Calculated properties

| compound | symmetry | method | remark | highest zone-center phonon [cm⁻¹] |
|---|---|---|---|---|
| Ag<sub>2</sub>CaNI | P4/mmm | PET-MAD-S 1.6 (machine-learned potential) | without LO-TO splitting | 407 |
| YPtSn<sub>2</sub> | P4/mmm | PBE | without LO-TO splitting | 198 |
| Al<sub>5</sub>P<sub>2</sub>As<sub>3</sub> | R3m | PET-OMat-S (machine-learned potential) | without LO-TO splitting | 439 |
| CoCu<sub>3</sub> | Fm-3m | PBE | without LO-TO splitting | 256 |
| Sn<sub>3</sub>Al | P4/mmm | PBEsol | without LO-TO splitting | 186 |
| FePtPd<sub>3</sub>Ni<sub>3</sub> | P-4m2 | EAM (force field) | without LO-TO splitting | 247 |
| NiCuAl<sub>2</sub> | P4/mmm | r2SCAN | without LO-TO splitting | 361 |
| Ga5P3As2 | R3m | GFN1-xTB (tight binding) | without LO-TO splitting | 335 |